Calculated properties

DFT-r2SCAN gives an H atom (neighbours Ga at 1.67 Å (which has 4 O), Zn at 1.97 Å (3 O); nearest O at 2.65 and 2.73 Å) at an O vacancy holding one H (charge +1; as H on metal; the missing O was bonded to 1 Ga and 3 Zn; nearest metals Ga at 1.9 Å, Zn at 2.0 Å, Zn at 2.5 Å, Zn at 2.6 Å and Zn at 3.5 Å) in a-GaZnO (Ga:Zn = 1:2) (remark: such values missed their lab check, which had only other elements; a learned potential made the glass) a ²H quadrupole coupling C_Q (eQV_zz/h) of 0.059 MHz and an EFG asymmetry parameter η of 0.13.